DFT results

At the DFT (r2SCAN) level, Hf2TiIn4 [P4/mbm] shows a largest atomic moment of 1.02 μB, a magnetisation of 0.00 T, a size of the spin polarisation at Fermi level of 0.0 % and a lead of parallel spins over the best other order of -24 meV per magnetic atom.